Computed values

## AlCsSe2 in #227
GGA-PBEsol results
mean atomic volume: 38.2 Å^3/atom